Within r2SCAN meta-GGA, extra H atom at an interstitial site near the amorphous Al₂O₃/amorphous SiO₂ interface (d = 1.5 Å from interface 1 into a-Al₂O₃, bonding: 1 O (q = +1), 2 Al (q = -1)) (remark: one site in one model; one charge is only metastable; the H stays a proton, with its electrons on the stack's own atoms; its depth differs with its charge; the same calculation in HSE06 missed its lab check) is found to have a (+1/0) charge transition level above the a-Al₂O₃ VBM of 4.43 eV.